DFT results

formula & system & functional & remark & result \\
\hline
gas-phase dissociative electron attachment e⁻ + IrMeCl → IrMe + Cl⁻ & - & PBE0-D3(BJ)//ωB97X-D3(BJ) & not checked against measurements; a ground state's spin is unsure & E$_{th}$ (thermochemical, 0 K) -0.11 eV \\
F⁻-induced Si–Si bond breaking in water at a SiHF-Si edge position of the H-passivated Si10 cage mimicking Si(100) & 3 added explicit waters, c(etchant) = 1 mol/L, along the associative path & PBE0-D3(BJ)/SMD//B3LYP-D4 & this method missed its lab check; the change with temperature is unreliable; B3LYP-D4 and ωB97M-V disagree, so the saddle may be misplaced & base-10 logarithm of the per-bond Eyring rate in s⁻¹ at 80 °C and an etchant concentration of 1 mol L⁻¹ 2.2 \\